DFT results

compound  space group  system  method  remark  result
Ge(100)-(2×1), with one H on each dimer atom  -  band of the N-C stretch of CH2 bonded to C and N (mixed with the C-C stretch of CH3 bonded to C; the lower in wavenumber of 2 such; one mode per cell) at the reacting site after the step Ge-H* + Hf(NEtMe)4 → Ge-NEtMe* + HfH(NEtMe)3, 1.3 nm² cell  rev-vdW-DF2  not checked against measurements; the product may have lower forms  IR intensity per cell with the field normal to the surface 9.9 km/mol
cubic Mo₃Si  Pm-3n  Rh diffusing by the vacancy mechanism, Mo-site substitutional–vacancy pair, vacancy also on the Mo site  optB86b-vdW on r2SCAN geometries  not checked against measurements  E_b(solute–vacancy), with E_b > 0 for attraction 0.77 eV
PSG with a cation fraction P/(P + Si) of 1/9 (model Si₃₂P₄O₇₄)  -  reaction Si-O + H2S → Si-SH + H-O of one molecule with one Si-O bond, at a typical Si–O–Si linkage of 158°, breaking bond 1.61 Å, target Si bonded to 4 O, leaving O to 2 Si  r2SCAN on r2SCAN+rVV10 geometries  barely checked against measurements; the glass is a bond-switching model; probably about 0.2 eV too low, to judge by coupled cluster on molecules  transition-state energy relative to the gas-phase molecule and pristine glass 2.69 eV; activation energy relative to the molecule's lowest-energy state next to the bond 2.56 eV
a-InGaZnO (In:Ga:Zn = 5:1:3)  -  Ga atom (bonded to 4 O; 3.44 Å from the defect) at interstitial H (charge -1; as H on metal; nearest metals In at 2.0 Å, In at 2.0 Å, Zn at 2.6 Å, Zn at 3.0 Å and Ga at 3.2 Å)  DFT (r2SCAN)  not checked against measurements; a learned potential made the glass; usually not the lowest form at this charge; without the cell's charged background, about 0.2 eV higher per unit of positive charge; with the core hole its sign may differ  Ga 1s BE shift (initial state only) vs. mean Ga BE of the defect-free film -0.10 eV; initial-state Ga 1s core-level shift (CLS) from the same atom's binding energy in the pristine structure -0.05 eV
gas-phase protolysis YCp3 + N2H4 → Y(NH2NH)Cp2 + CpH  -  -  ωB97X-D3(BJ)  -  ΔS‡(298 K, 1 bar) relative to separated reactants on the singlet surface -162.3 J/(mol K); ZPE contribution to ΔH‡ relative to the separated reactants on the singlet surface -13.2 kJ mol⁻¹
free-standing (001)-cut membrane of rutile-structured SnO₂ (P42/mnm) comprising 10 cationic layers  -  surface loading of 1 HF for every 23 Å² of each face  r2SCAN+rVV10  not checked against measurements; sensitive to the arrangement of H  layer-averaged bond length for cation layer 7 (layer 1 at the face with the higher vacuum level) 2.061 Å; layer-averaged bond length for cation layer 8 (layer 1 at the face with the higher vacuum level) 2.060 Å; layer-averaged bond length for cation layer 9 (layer 1 at the face with the higher vacuum level) 2.057 Å; layer-averaged bond length for cation layer 10 (layer 1 at the face with the higher vacuum level) 1.992 Å
HfO₂(001) (monoclinic, hydroxylated, bridging OH at 7.6 nm⁻²)  -  Hf atom (in C4H13HfN2O; bonded to 2 N and O, and to 3 O of the surface) of the adsorbed product of the step O-Hf(NMe2)3* + H2O → O-Hf(NMe2)2(OH)* + HNMe2 (earlier: Hf(NMe2)4 binds at O-H and loses NMe2 as HNMe2), adsorbate coverage of 0.95 per nm²  HSE06 ΔSCF on r2SCAN+rVV10 geometries  not checked against measurements; the product may have lower forms; less sure for a transition metal in a compound  Hf 4f7/2 BE shift vs. Hf coordinated by 4 N in a free TDMAH molecule 0.60 eV
amorphous In-Zn oxide (In:Zn = 2:1)  -  O atom (bonded to 3 In and 1 Zn; 2.86 Å from the defect) at an O vacancy holding one H (charge +1; as H on metal; the missing O was bonded to 3 In and 1 Zn; nearest metals In at 2.0 Å, Zn at 2.2 Å, In at 2.2 Å, In at 2.7 Å and Zn at 3.3 Å)  DFT (r2SCAN)  such values missed their lab check; a learned potential made the glass  C_Q(¹⁷O) -2.43 MHz; asymmetry parameter η of the electric field gradient tensor 0.47
outward diffusion of C at the TiN(100) surface  -  areal density 1.4 C atoms/nm², from the strongest binding site no more than 2.15 Å below the surface to the strongest one on it  rev-vdW-DF2 + harmonic transition-state theory  not checked against measurements; a host atom moved far off its site  lg(k/s⁻¹) at 200 °C 2.7; lg(k/s⁻¹) at 300 °C 4.6; lg(k/s⁻¹) at 400 °C 5.8
α-Al₂O₃ with a hydroxylated (1-102) facet carrying terminal OH at 4.1 nm⁻² and bridged OH at 4.1 nm⁻²  -  C atom (bonded to 2 O and C, and to O of the surface) of intact adsorbed acetic acid, adsorbate coverage of 0.82 per nm²  r2SCAN+rVV10  a bond of the surface opens  minimum bond distance r_min(C–O) 1.34 Å; d_max(C–O) 1.51 Å; C–C bond length 1.52 Å; d(C–O_surf) 1.42 Å; z coordinate relative to the highest non-hydrogen atom of the slab without adsorbate -0.1 Å
clean Pt(111)  -  ordered monolayer of the sulfonic acid C12H26O3S (R-SO3H → RSO3* + ½ H2, R = dodecyl), surface density 4.28 molecules per nm², 2 in each cell  r2SCAN+rVV10 on rev-vdW-DF2 geometries  not checked against measurements  substrate work function before coating 5.84 eV
hexagonal La2O3  P-3m1  F on O's site next to Si on La's site, charge +1, spin 1/2, on the O site with 6 La at a mean 2.73 Å, about C1 symmetry, nucleus: La with 7 O at 2.32 to 2.88 Å, 3.76 Å from the atom with the most spin  DD-PBE0 on HSE06 geometries  hardly checked against measurements for such a metal; this charge is never the stable one; the cell is far too small for this state; the orbital term is left out, and may be large; the isotropic part lacks core polarization  isotropic part of the ¹³⁹La hyperfine tensor 62.5 MHz; axial component T of the ¹³⁹La A-tensor (A∥ = a_iso + 2T) 4.98 MHz
a-InGaZnO₄ (cooling rate 270 K/ps)  -  O atom (neighbours Ga at 1.81 Å (which has 4 O), Zn at 1.95 Å (5 O), In at 2.14 Å (5 O)), pristine, quenched model 6, 1 eV broadening, energies calibrated against the measured ZnO peak  r2SCAN with a full core hole  such values missed their lab check; a learned potential made the glass  oxygen K-edge XAS onset (0.25 Mb cross-section threshold) 531.80 eV; O K-edge XAS intensity-weighted average energy (IWAE, 528–548 eV) 538.65 eV; O K-edge XANES peak energy (peak 1 of 2) 533.7 eV; O K-edge photoabsorption peak location (no. 2 of 2) 538.6 eV
β-Si₃N₄(0001) with NH₂ and NH coverages of 6.0 and 6.0 nm⁻²  -  etch step (*N)2(*NH)Si(SH) + HCl(g) → (*N)2(*NH)SiCl + H2S(g) (HCl replacing SH), 1.50 nm² slab model  HSE06-D3(BJ)//r2SCAN+rVV10  the saddle may be that of another motion  calculated E_g of the thin slab at the TS, surface states included 3.64 eV
Ca-substituted wurtzite ZnS (25% cation-site substitution)  -  stress-free, single Zn₃₆Ca₁₂S₄₈ special quasirandom structure, lowest-barrier path found without constraints for polarization reversal in 48 formula units  DFT-PBEsol  not checked against measurements  energy barrier to polarisation reversal, ΔE_b 55.7 meV per formula unit
initially clean Al(111) with 3.6 O atoms added per nm²  -  recoil ejection of Al from the surface, kick along the outward normal to Al, 6 Al-Al and 2 Al-O bonds to the surface, 0.61 Å below the highest atom, 0.83 nm² cell at 0 K  r2SCAN molecular dynamics  this method missed its lab check on differences between elements' cohesive energies  minimum recoil kinetic energy needed to escape the surface 6.66 eV; recoil threshold in units of the frozen-atom removal energy 1.07
a-InGaZnO (In:Ga:Zn = 1:3:6)  -  O atom (bonded to 1 In, 1 Ga and 2 Zn at 1.87 to 2.15 Å), quenched, defect-free, sample ID 8  DFT (r2SCAN)  such values missed their lab check; a learned potential made the glass  C_Q(¹⁷O) 2.58 MHz; asymmetry parameter η of the electric field gradient tensor 0.59
a-InGaZnO (In:Ga:Zn = 1:4:1)  -  In atom (neighbours O at 2.06, 2.11, 2.15, 2.16 and 2.25 Å; nearest metal Zn at 3.07 Å; 4.35 Å from the defect) at an O vacancy with one H 3.7 Å away (charge 0; as H on metal; the missing O was bonded to 3 Ga; the metals nearest to the vacant site are Ga at 1.5 Å, Zn at 2.1 Å, Ga at 2.6 Å, Ga at 3.1 Å and In at 4.0 Å)  DFT (r2SCAN)  a learned potential made the glass; this form is never the stable one in HSE06  local s spin magnetization inside the PAW sphere 0.002 electrons; l = 1 projected spin population in the atom's PAW augmentation sphere 0.001 electrons; atomic d spin population ρ_d within the PAW radius 0.001 electrons
cubic Y₂O₃  -  complex formed by substitutional F on the O site and substitutional F on the O site, charge +1, spin 1/2, about C1 symmetry, nucleus: F with 4 Y at 2.28 to 2.49 Å, part of the defect, 2.32 Å from the atom with the most spin  PBEsol on HSE06 geometries  this charge is never the stable one; in a test radical the isotropic part was over 25% off the all-electron value  Fermi contact hyperfine constant for ¹⁹F 220 MHz; anisotropic ¹⁹F hyperfine constant b (A∥ = a + 2b) 22.9 MHz
a-InGaZnO (In:Ga:Zn = 2:1:2)  -  O atom (bonded to 1 In, 1 Ga and 2 Zn; 2.74 Å from the defect) at an O vacancy holding one H (charge -1; as H on metal; the missing O was bonded to 1 Ga and 3 Zn; nearest metals Zn at 1.7 Å, Ga at 2.1 Å, Zn at 2.5 Å, Zn at 2.8 Å and In at 2.8 Å)  LAK on r2SCAN geometries  such values missed their lab check; a learned potential made the glass; it may ionize in a larger cell; metals trap two of the electrons, and in HSE06 such forms are almost never as stable as charge +1  C_Q(¹⁷O) 2.33 MHz
bare W(110)  -  Hf atom (bonded to 4 N) of intact adsorbed Hf(NEtMe)4, coverage 0.67 per nm²  PBEsol ΔSCF on r2SCAN+rVV10 geometries  its lab check passed, but had no case like this; its calibration, in a metal, may not carry over; less sure for a transition metal in a compound  Hf 4f7/2 BE (vs. E_F, one-point calibration to experiment) 14.96 eV
the gas-phase protolysis GaClF2 + HCl → GaCl2F + HF  -  -  transition-state theory with Eckart tunneling on PBE0-D3(BJ)//ωB97X-D3(BJ)  the same calculation in ωB97M-V missed its lab check on rates; overstated, as the saddle lies below the reactants  log₁₀ of the rate coefficient in cm³ molecule⁻¹ s⁻¹ at 100 °C in the high-pressure limit -9.4; log₁₀ of the rate coefficient in cm³ molecule⁻¹ s⁻¹ at 200 °C in the high-pressure limit -9.6; log₁₀ of the rate coefficient in cm³ molecule⁻¹ s⁻¹ at 300 °C in the high-pressure limit -10.0; log₁₀ of the rate coefficient in cm³ molecule⁻¹ s⁻¹ at 400 °C in the high-pressure limit -10.4
polar orthorhombic (Pca21) ZrO2 with Sn on 6.25% of the cation sites  -  (111) film at 0% biaxial strain, one quasi-random Zr30Sn2O64 cell, single domain, axis 1 the long one and 3 along the polarization as counted from fluorite  DFT (LDA)  not checked against measurements  C11 381 GPa; C22 387 GPa; C33 367 GPa; C23 128 GPa; C13 116 GPa; C12 156 GPa
cubic Ni₃Si  Pm-3m  Pt diffusing by the vacancy mechanism, Ni-site substitutional–vacancy pair, vacancy also on the Ni site  optB86b-vdW on r2SCAN geometries  not checked against measurements; an upper bound; activation energies built on it missed their lab check  activation energy for migration in three dimensions 1.15 eV; E_saddle,max (solute hops) − E_min (solute–vacancy pair) 0.93 eV
cuprite (Cu₂O)  -  complex formed by an O-site vacancy and an interstitial H atom, charge -1, C2v symmetry, local vibrational mode: the 2nd highest of 2  RPBE at r2SCAN's lattice  -  harmonic vibrational frequency (72-site supercell, single k-point) 1038 1/cm
8-formula-unit perovskite CaTiO₃ cell containing 2 Nd in place of Ca and 1 vacant Ca site  -  lowest-energy configuration found, zero stress, Pmm2, pseudocubic axes a ≤ b ≤ c, single domain at 0 K, clamped strain  r2SCAN+rVV10 with PBEsol's Born charges and ε∞  this method missed its lab check; the perovskite cell's tilts and polarity may come from its cation order; the cell is polar, so this may be a frozen ferroelectric's response; r2SCAN+rVV10 overestimates undoped CaTiO3's permittivity  ε_r along a between E = −1 and +1 MV/cm 129; polarization change ΔP along a under an applied field of 1 MV/cm 11.33 μC/cm2; ESD at 1 MV/cm along a 5.05 J/cm³
wurtzite AlN with Si on 6.25% of the cation sites and compensating vacancies on 2.08% of the cation sites  -  (0001) film at 0% biaxial strain, one quasi-random Al44Si3N48 cell, uniform polarization reversal through the layered hexagonal structure  HSE06 on r2SCAN+rVV10 geometries  -  calculated band-gap energy (at the transition state) 4.65 eV
MgO  Fm-3m  Re on Mg's site, charge -1, no free-carrier scattering, 1e20 defects/cm³  HSE06 (partly with r2SCAN force constants) + T-matrix and Boltzmann transport  the same calculation in r2SCAN missed its lab check on dopants that give free carriers; the defect's scattering is probably a little low  κ_L (300 K, defect IFC perturbation only) 40.2 W/(m K)
I-covered Ru(0001) (4.0 I atoms per nm² on the terrace)  -  etch step *RuI + *I → RuI2(g) (the Ru is an adatom, and takes I from the terrace), A = 1.01 nm² per surface cell  rev-vdW-DF2//r2SCAN+rVV10  not checked against measurements; its electronic state is in doubt  reaction energy with the products still adsorbed 0.16 eV; ΔE_r to the lowest-energy adsorbed product found -0.30 eV
Cl diffusion along the Σ17 (530)[001] symmetric tilt grain boundary in bcc Mo  -  -  DFT (r2SCAN)  this method missed its lab check  relative energy of substitutional Cl, referenced to the most stable Cl state there 0.00 eV; energy of the Cl–vacancy pair on the Mo lattice sites above the Cl ground-state configuration there 0.59 eV; ΔE of the Cl interstitial or interstitialcy vs. the most stable Cl configuration there 0.22 eV
the aqueous cleavage of the Ge-Ge bond of Ge(GeH3)(OH)2-GeH3 (a cluster model of germanium) by HF with HCl  -  3 further explicit waters, etchant at 1 mol/L, its parts already together, associative path  PBE0-D3(BJ)/SMD//B3LYP-D4  this method missed its lab check; ωB97M-V's barriers for Ge and SiGe are far above those from measured etch rates  log₁₀(k_TST/s⁻¹) per bond (25 °C, [preassociated etchant] = 1 M) -11.8
amorphous gallium zinc oxide with an atomic Ga:Zn ratio of 1:5  -  O atom (bonded to 1 Ga and 3 Zn; 3.32 Å from the defect) at an O vacancy (charge 0; the missing O was bonded to 4 Zn; nearest metals Zn at 1.6 Å, Zn at 1.7 Å, Zn at 1.7 Å, Zn at 2.0 Å and Zn at 3.1 Å)  LAK on r2SCAN geometries  such values missed their lab check; a learned potential made the glass  C_Q(¹⁷O) 3.04 MHz